Simulation summary

According to r2SCAN molecular dynamics, one impact of a neutral 25 eV Ar atom on amorphous SiO$_2$ with 2.1 OSiMe3 and 2.1 OH groups per nm² (normal incidence, impact parameter 1.65 Å to H (1.5 Å above the top) and 0.92 Å to O (1.2 Å below the top), slab at 0 K) (remark: not checked against measurements; one trajectory, not a mean; a learned potential made the glass) has a relaxed depth of the Ar that stays below the host's highest atom, negative above it of 2.1 Å, a distance from the Ar that stays to the nearest H atom (after relaxing) of 2.56 Å, a number of unrestored bonds in the slab between the remaining atoms, after relaxing of 1 and a number of bonds created between the surviving slab atoms after relaxation of 1.